With r2SCAN+rVV10, we obtain for a free-standing (100) film of 6 cation layers cut from brookite (Pbca) TiO2 (indexed on a 9.2 × 5.4 × 5.1 Å cell, with 1 × (3 O replaced by 2 N) on each face per 28 Å² cell) (remark: not checked against measurements) a surface stress σs parallel to the 5.12 Å side of the cell (+ tensile, − compressive) of 3.61 N/m, a tension-positive surface stress at right angles to the cell's 5.12 Å side of 4.63 N/m and a magnitude of the surface shear stress along the 5.12 Å cell edge of 1.63 N/m.